| Formula | Symmetry | System | Method | Remark | Nearest-neighbor Li–Ge distance (3 Ge atoms) [Å] | Li–Ge distance (4th nearest Ge atom) [Å] |
|---|---|---|---|---|---|---|
| diamond-cubic Ge | Fd-3m | Li on Ge's site, charge -1, 2 unpaired electrons | PBEsol | rough, as its electronic state depends on the k-points | 2.37 | 2.41 |